Formula, Symmetry, System, Functional, Remark, Result
Ca2Sc2Sb2P, "I4/mmm, tetragonal", "neutral Ca vacancy (V_Ca), pure-element reservoirs, 35-atom supercell", r2SCAN meta-GGA, -, E_form 1.35 eV
CoAlGe, "P4/nmm, tetragonal", -, HSE06 hybrid DFT, -, DOS near E_F (about ±0.4 eV) 0.257 states/eV per atom; spin polarization around the Fermi energy 5.35 %; maximum local spin moment 0.876 Bohr magnetons
Ni3N, P6322, -, PBEsol+DMFT, -, largest lasting magnetic moment of any d shell in the paramagnetic regime 0.095 Bohr magnetons; largest instantaneous d-shell magnetic moment 1.072 Bohr magnetons
BiAlTe3(010) surface, "P21/m, monoclinic", 12.4 Å thick film, MS0, -, E_vac − E_CBM 4.11 eV
In6GaAlN8, "Pm, monoclinic", "neutral In vacancy (V_In) (site 4 of 6), supercell size: 32 atoms", SCAN+rVV10, -, net spin magnetization integrated over the cell 3 Bohr magnetons; maximum local spin moment 0.559 Bohr magnetons
IrCo2Pt(11-20) surface, "R-3m, rhombohedral", 5.3 Å thick film, SOGGA, doubtful: it includes the strain energy of another functional's geometry, surface energy 2.86 J/m2
Hf2PdGe2, "P4/mbm, tetragonal", "substitutional Al on the Ge site (Al_Ge), 1 of 12 replaced", r2SCAN meta-GGA, -, unit-cell parameter a 6.564 Å; c-axis length 4.043 Å; mean dopant-site bond length (CN = 9) 2.713 Å; change in cell volume per atom 0.176 %
Cs2NiBr5, I4mm, "(100) surface, 7.5 Å film", vdW-DF-C09, -, magnetic moment 0.12 μ_B/atom
MgAs3P, "Pc, monoclinic", -, r2SCANh, -, theoretical bandgap energy 0.82 eV
1T-titanium disulphide, -, "nanosheet, 1L", r2SCAN+D3(BJ), -, cleavage energy 0.42 J/m2
FeAsTe, P21/c, -, DFT-LDA, doubtful: it includes the strain energy of another functional's geometry, ΔH_f -0.27 eV atom⁻¹
CaCu2Ge(10-10) surface, "P63/mmc, hexagonal", 10.7 Å thick film, DFT-LDA, doubtful, DOS near E_F (about ±0.2 eV) 0.482 states/eV per atom
YSc3Sb4, "Cmmm, orthorhombic", -, N12, -, DOS near E_F (about ±0.4 eV) 0.227 states/eV per atom
Cd4Zn4Se7Te, "P3m1, trigonal", "substitutional Ag on the Cd site (Ag_Cd) (site 3 of 4), 1 of 12 replaced", vdW-DF2, doubtful: it includes the strain energy of another functional's geometry, substitution energy E_sub 0.81 eV
LaRhNiGa2, "P4/nmm, tetragonal", -, r2SCAN meta-GGA, -, average volume per atom 18.0 Å³ per atom
ZrPd6Au2(100) surface, "C2/m, monoclinic", 8.4 Å thick film, DFT (PBEsol), -, DOS near E_F (about ±0.2 eV) 0.656 states/eV per atom